DFT results

r2SCAN+D4 run on HgSO₄ [Pmn2₁] finished: lowest optical vibration = 42 cm⁻¹, highest vibration at Γ, with the longitudinal shift = 1192 cm⁻¹, total width of the hyperbolic ranges = 263 cm⁻¹, lowest polar vibration = 42 cm⁻¹
r2SCAN+rVV10 run on ScCl3 [R-3] finished: lowest optical vibration = 86 cm⁻¹, highest vibration at Γ, with the longitudinal shift = 397 cm⁻¹
r2SCAN+rVV10 run on ZrRb₂Se₃ [Cmcm] finished: lowest optical vibration = 12 cm⁻¹, highest vibration at Γ, with the longitudinal shift = 315 cm⁻¹, total width of the hyperbolic ranges = 148 cm⁻¹
DFT-r2SCAN run on YK₃F₆ [Fm3̄m] finished: lowest optical vibration = -112 cm⁻¹
r2SCAN+rVV10 run on Pb₂CaBr₆ [P6̄2m] finished: lowest optical vibration = -20 cm⁻¹, top vibration frequency = 205 cm⁻¹
r2SCAN+rVV10 run on BeLiBr₃ [C2/c] finished: lowest optical vibration = 55 cm⁻¹, highest vibration at Γ, with the longitudinal shift = 566 cm⁻¹, total width of the hyperbolic ranges = 302 cm⁻¹, lowest polar vibration = 67 cm⁻¹
r2SCAN+rVV10 run on Na₉K₁₀Cl₁₉ [C2/m] finished: lowest optical vibration = 41 cm⁻¹, highest vibration at Γ, with the longitudinal shift = 247 cm⁻¹, frequency of Na in step with its own copies = 126 cm⁻¹
r2SCAN+rVV10 run on AgAlI4 [Cmcm] finished: lowest optical vibration = -8 cm⁻¹, highest vibration at Γ, with the longitudinal shift = 364 cm⁻¹
r2SCAN+rVV10 run on Ti₂O₇C₂ [P1̄] finished: lowest optical vibration = 131 cm⁻¹, highest vibration at Γ, with the longitudinal shift = 1683 cm⁻¹, total width of the hyperbolic ranges = 860 cm⁻¹, lowest polar vibration = 131 cm⁻¹
r2SCAN+rVV10 run on RbSbSe2 [C2/c] finished: lowest optical vibration = 28 cm⁻¹, highest vibration at Γ, with the longitudinal shift = 232 cm⁻¹
r2SCAN+rVV10 run on NbO2Cl [P21/m] finished: lowest optical vibration = 68 cm⁻¹, highest vibration at Γ, with the longitudinal shift = 929 cm⁻¹, total width of the hyperbolic ranges = 508 cm⁻¹, lowest polar vibration = 98 cm⁻¹
r2SCAN+rVV10 run on ZrCl₄ [Cmmm] finished: lowest optical vibration = 17 cm⁻¹, highest vibration at Γ, with the longitudinal shift = 433 cm⁻¹
r2SCAN+rVV10 run on SnS₂C₂N₂ [P1̄] finished: lowest optical vibration = 41 cm⁻¹, highest vibration at Γ, with the longitudinal shift = 2182 cm⁻¹, total width of the hyperbolic ranges = 257 cm⁻¹, lowest polar vibration = 56 cm⁻¹
r2SCAN+rVV10 run on Sr₂NF [R3̄m] finished: lowest optical vibration = 111 cm⁻¹, highest vibration at Γ, with the longitudinal shift = 486 cm⁻¹, total width of the hyperbolic ranges = 292 cm⁻¹
r2SCAN+rVV10 run on NaYSe2 [R-3m] finished: lowest optical vibration = 128 cm⁻¹, highest vibration at Γ, with the longitudinal shift = 244 cm⁻¹, frequency of Na in step with its own copies = 152 cm⁻¹
r2SCAN+rVV10 run on AuBi₂GeSe₅ [P2/m] finished: lowest optical vibration = 17 cm⁻¹, highest vibration at Γ, with the longitudinal shift = 239 cm⁻¹
r2SCAN+rVV10 run on ZrSnF6 [P2/c] finished: lowest optical vibration = 47 cm⁻¹, highest vibration at Γ, with the longitudinal shift = 590 cm⁻¹
r2SCAN+rVV10 run on Be₂CaCl₆ [C2/c] finished: lowest optical vibration = 52 cm⁻¹, highest vibration at Γ, with the longitudinal shift = 651 cm⁻¹, total width of the hyperbolic ranges = 271 cm⁻¹, lowest polar vibration = 57 cm⁻¹
r2SCAN+rVV10 run on Na₄KI₄Cl [I4/m] finished: lowest optical vibration = 52 cm⁻¹, highest vibration at Γ, with the longitudinal shift = 193 cm⁻¹, frequency of Na in step with its own copies = 129 cm⁻¹
r2SCAN+rVV10 run on CaNa₄Sb₂ [R3̄m] finished: lowest optical vibration = 65 cm⁻¹, highest vibration at Γ, with the longitudinal shift = 230 cm⁻¹, frequency of Ca in step with its own copies = 139 cm⁻¹
r2SCAN+rVV10 run on Tl₂TeBr₆ [P4/mnc] finished: lowest optical vibration = -15 cm⁻¹, highest vibration at Γ, with the longitudinal shift = 217 cm⁻¹
r2SCAN+rVV10 run on TaO₄Cl [P2₁/m] finished: lowest optical vibration = -82 cm⁻¹, highest vibration at Γ, with the longitudinal shift = 942 cm⁻¹
r2SCAN+rVV10 run on BaAg4Te3 [P4/mmm] finished: lowest optical vibration = 20 cm⁻¹, highest vibration at Γ, with the longitudinal shift = 145 cm⁻¹, frequency of Ba in step with its own copies = 66 cm⁻¹
r2SCAN+rVV10 run on TaO₃CN [C2/m] finished: lowest optical vibration = -95 cm⁻¹, highest vibration at Γ, with the longitudinal shift = 2308 cm⁻¹
DFT-r2SCAN run on Tl₂Te₃ [C2/c] finished: lowest optical vibration = 20 cm⁻¹, lowest polar vibration = 20 cm⁻¹, width of negative permittivity between 30 and 330 cm⁻¹ = 1 cm⁻¹
r2SCAN+rVV10 run on AgYOS [P4/nmm] finished: lowest optical vibration = 19 cm⁻¹, highest vibration at Γ, with the longitudinal shift = 582 cm⁻¹, total width of the hyperbolic ranges = 324 cm⁻¹
r2SCAN+rVV10 run on Ti₉Zr₅S₂₈ [P2/m] finished: lowest optical vibration = 27 cm⁻¹, highest vibration at Γ, with the longitudinal shift = 382 cm⁻¹
r2SCAN+rVV10 run on tetragonal InTlSe₂ finished: lowest optical vibration = 21 cm⁻¹, highest vibration at Γ, with the longitudinal shift = 235 cm⁻¹, frequency of Tl in step with its own copies = 43 cm⁻¹
r2SCAN+rVV10 run on Sn₂Hg₃Cs₂S₈ [P1̄] finished: lowest optical vibration = 27 cm⁻¹, highest vibration at Γ, with the longitudinal shift = 371 cm⁻¹
r2SCAN+rVV10 run on Ti₂ZrO₆ [P3̄1m] finished: lowest optical vibration = -13 cm⁻¹
r2SCAN+D4 run on Li₅I₂Br₃ [C2/m] finished: lowest optical vibration = -4 cm⁻¹, highest vibration at Γ, with the longitudinal shift = 353 cm⁻¹
r2SCAN+rVV10 run on tetragonal BaO₂ finished: lowest optical vibration = 179 cm⁻¹, highest vibration at Γ, with the longitudinal shift = 911 cm⁻¹, total width of the hyperbolic ranges = 26 cm⁻¹